{"formula": "a-In–Ga–Zn–O with cation ratio In:Ga:Zn = 2:1:2", "case": "Zn atom (bonded to 4 O; 3.92 Å from the defect) at interstitial H (charge -1; as a hydroxyl; nearest metals Zn at 2.4 Å, In at 2.5 Å, Zn at 2.6 Å, Zn at 3.0 Å and In at 3.0 Å)", "xc": "LAK on r2SCAN geometries", "remark": "such values missed their lab check; a learned potential made the glass; it may ionize in a larger cell; metals trap two of the electrons, and in HSE06 such forms are almost never as stable as charge +1; includes a lasting rearrangement of the glass", "quadrupole coupling C_Q of ⁶⁷Zn [MHz]": 39.8}
{"formula": "a-SiO2 with F at an areal density of 4.1 × 10¹⁴ cm⁻²", "case": "etch step (*O)SiF3 + CF2(g) → SiF3-CF2-*O (CF2 inserting into the Si-O back bond; once the site has reacted with 2 HF), one Si whose initial neighbour distances are F 1.56, F 1.57, F 1.57, O 1.60 Å, with the 1.60 Å bond the one that breaks, in a 1.45 nm² cell", "xc": "r2SCAN+rVV10", "remark": "not checked against measurements; one patch of a glass that a learned potential made; one site of one small amorphous model; the surface is metastable, as it has a lower form", "adsorption energy before reaction (negative if bound) [eV]": -0.30, "reaction energy (from the separated reactants to the product) [eV]": -0.56}
{"formula": "F_O in amorphous In-Ga-Zn-O (In:Ga:Zn = 3:1:1)", "case": "site: O, original coordination: 4 In (2.10, 2.18, 2.23, 2.40 Å)", "xc": "DD-PBE0", "remark": "a learned potential made the glass; not checked against measurements; one site in one model; includes a lasting rearrangement of the glass", "Fermi level, counted upwards from the conduction band minimum, at which the ion takes two electrons and parts into a neutral O vacancy and a distant ion (charge +1) [eV]": 0.61}
{"formula": "Si(100)-(2×1) with a monolayer of hydrogen (one H on every dimerized Si)", "case": "reaction Si-H* + Zr(MeCp)2Me(OMe) → Si-Zr(MeCp)2(OMe)* + CH4 (ligand exchange on a hydrogen-ended surface), 1.18 nm² supercell", "xc": "HSE06-D3(BJ)//r2SCAN+rVV10", "remark": "crowded by its periodic images; its k-points omit Γ, so the gap may be too wide", "calculated gap of the thin slab with its surface states (at the transition state) [eV]": 2.10}
{"formula": "reaction in water of the OH⁻ anion with the silicon nitride model compound Si(NH2)3-NH2 to break the Si–N bond", "case": "6 additional explicit water molecules, 1 M etchant, associative mechanism", "xc": "ωB97M-V/C-PCM//B3LYP-D4", "remark": "this method missed its lab check; ωB97M-V's Si-N barriers are far below those from measured etch rates", "Gibbs energy barrier at 25 °C (largest rise from the reactants or any minimum reached first) [kJ/mol]": 71.0, "log10 of the Eyring rate per bond in s⁻¹ (25 °C, 1 mol/L of etchant)": 0.3}
{"formula": "monoclinic hafnium oxide", "case": "sulfur substituting for oxygen adjacent to zirconium substituting for hafnium, most stable geometry for each charge state", "xc": "DFT-HSE06", "remark": "not checked against measurements", "relaxation volume (charge +2, Fermi level at the valence band top) [Å³]": 7.5, "relaxation volume (charge +2, Fermi level at the conduction band bottom) [Å³]": 7.6, "slope of the formation energy with tensile biaxial strain in the (001) plane (charge +2, Fermi level at the valence band top) [meV/%]": -193, "slope of the formation energy with tensile strain under uniaxial stress along [100] (charge +2, Fermi level at the valence band top) [meV/%]": -7}
{"formula": "Ru_Si in Ti5Si3(0001) (Si/Ti-terminated, site depth 2.6 Å)", "xc": "rev-vdW-DF2", "remark": "this method missed its lab check on pure metals; run without spin, though it may be magnetic", "substitution energy (Ru taken from solid Ru, Si returned to solid Si) [eV]": 1.31}
{"formula": "NiAl (nickel monoaluminide)", "sg": "Pm-3m", "case": "C adatom on the (110) surface, (5 4 -1) vicinal, unreconstructed, [1-11] step direction, terrace width 10.5 Å, 1 C/9.9 Å of step, C at step with 1 Ni(foot) + 1 Ni(terrace) + 1 Al(terrace) + 1 Al(foot) neighbours", "xc": "DFT-PBEsol", "height above the unrelaxed step edge [Å]": -1.51, "offset from the unrelaxed step edge towards the lower terrace [Å]": 2.41, "shortest C-Ni distance [Å]": 1.80}
{"formula": "α-alumina", "case": "yttrium substituting for aluminum adjacent to an oxygen monovacancy, charge -1, spin 1/2, about C1 symmetry, nucleus: O with 4 Al at 1.84 to 2.07 Å, 3.19 Å from the atom with the most spin", "xc": "r2SCAN on HSE06 geometries", "quadrupole coupling eQVzz/h of ¹⁷O [MHz]": 2.33, "net spin on the atom (in its Voronoi cell) [electrons]": 0.054}
{"formula": "zircon-type hafnium silicate", "case": "fluorine substituting for oxygen adjacent to lanthanum substituting for hafnium, charge -1, spin 1/2, about Cs symmetry, nucleus: Hf with 7 O at 2.07 to 2.22 Å and 1 F at 2.37 Å, 3.31 Å from the atom with the most spin", "xc": "DFT-HSE06", "remark": "this charge is never the stable one; the isotropic part lacks core polarization", "principal ¹⁷⁷Hf hyperfine value (smallest in size) [MHz]": 11.8, "principal ¹⁷⁷Hf hyperfine value (middle in size) [MHz]": 12.4, "principal ¹⁷⁷Hf hyperfine value (largest in size) [MHz]": 15.6}
{"formula": "clean Rh(111)", "case": "band of the bend of RhH bonded to 9 Rh and Si (mixed with the Si-Cl stretch of Cl bonded to Rh and Si; one mode per cell) at the reacting site before the step SiH2Cl* → SiH2* + Cl* (earlier: SiH2Cl2 dissociates at its bond to Cl), cell area 1.0 nm²", "xc": "r2SCAN+rVV10", "share of the named motion in the band [%]": 56}
{"formula": "gas-phase dissociation GeCl2(NHMe2) → GeCl2 + HNMe2", "xc": "CCSD(T)//ωB97X-D3(BJ)", "remark": "not checked against measurements", "bond dissociation energy at 0 K [eV]": 1.20}
{"formula": "amorphous In-Ga-Zn oxide (In:Ga:Zn = 1:1:2)", "case": "Zn atom (bonded to 4 O; 2.77 Å from the defect) at an O vacancy holding two H (charge +2; as one H on metal and a hydroxyl; the missing O was bonded to 1 Ga and 2 Zn; nearest metals Ga at 1.9 Å, Zn at 2.0 Å, Zn at 2.5 Å, Ga at 3.3 Å and Zn at 3.4 Å)", "xc": "DFT-r2SCAN", "remark": "not checked against measurements; a learned potential made the glass; without the cell's charged background, about 0.2 eV higher per unit of positive charge; with the core hole its sign may differ", "initial-state Zn 1s binding-energy shift (relative to its element's mean in the defect-free film) [eV]": 0.45, "initial-state Zn 1s binding-energy shift (relative to the same atom without the defect) [eV]": 0.68}
{"formula": "interstitial O near the interface of amorphous Al2O3 on amorphous SiO2", "case": "4.7 Å into the amorphous Al2O3 from interface 1, bonded to 2 Al + 1 O at charge +1, bonded to 3 Al at charge -2", "xc": "DFT-HSE06", "remark": "one site in one model; includes a wider rearrangement of the stack; the defect moves or rebonds away from this site; not converged with the cell's size; its depth differs with its charge; this method missed its lab check; includes rebonding", "mass-weighted displacement ΔQ between the charge states (0/-2) [amu^½ Å]": 12.0}
{"formula": "amorphous gallium zinc oxide with an atomic Ga:Zn ratio of 1:2", "case": "O atom (bonded to 1 Ga and 3 Zn; 2.46 Å from the defect) at an O vacancy (charge +2; the missing O was bonded to 1 Ga and 2 Zn; nearest metals Zn at 1.8 Å, Ga at 1.9 Å, Zn at 2.2 Å, Ga at 3.1 Å and Zn at 3.4 Å)", "xc": "HSE06 on r2SCAN geometries", "remark": "such values missed their lab check; a learned potential made the glass; includes a lasting rearrangement of the glass; the sign means little, as η is near 1", "quadrupole coupling C_Q of ¹⁷O [MHz]": -1.93}
{"formula": "clean Ru(0001)", "case": "P atom (bonded to 3 O and C) of intact adsorbed BuPO3H2, at a coverage of 0.63/nm²", "xc": "RPBE ΔSCF on r2SCAN+rVV10 geometries", "remark": "its lab check passed, but had no case like this", "core-level P 2p3/2 binding energy (from the Fermi level, calibrated to one measured line) [eV]": 133.69}